rev-vdW-DF2 run on F2O6P2Sn [P-3] finished: average electron effective mass = 0.76 mₑ